Simulation summary

1. amorphous Ga2O3, Ga atom (neighbours O at 1.85, 1.85, 1.88 and 1.89 Å; nearest metal Ga at 2.97 Å; 5.01 Å from the defect) at an O vacancy holding one H (charge 0; as H on metal; the missing O was bonded to 3 Ga; nearest metals Ga at 1.7 Å, Ga at 1.9 Å, Ga at 2.5 Å, Ga at 3.3 Å and Ga at 3.3 Å): LAK on r2SCAN geometries (remark: not checked against measurements; a learned potential made the glass; the isotropic part lacks core polarization; this form is never the stable one in HSE06) isotropic ⁶⁹Ga hyperfine coupling 108 MHz, principal ⁶⁹Ga hyperfine value (smallest in size) 104 MHz, principal ⁶⁹Ga hyperfine value (middle in size) 105 MHz, principal ⁶⁹Ga hyperfine value (largest in size) 116 MHz